{"formula": "AgAs2O6", "sg": "C2/c", "xc": "DFT (r2SCAN)", "net magnetic moment [μB per atom]": 0.00}
{"formula": "Ba₂PoF₂", "sg": "I4/mmm", "xc": "r2SCAN+rVV10", "formation energy [eV per atom]": -3.30}
{"formula": "Th₂CeO₆", "sg": "P3̄m1", "xc": "DFT (r2SCAN)", "volume [Å³ per atom]": 14.2}
{"formula": "CrSr₂BaF₈", "sg": "P1̄", "xc": "r2SCAN+U", "elastic constant (C45) [GPa]": -3.1, "elastic constant (C46) [GPa]": -0.8, "elastic constant (C56) [GPa]": -0.9}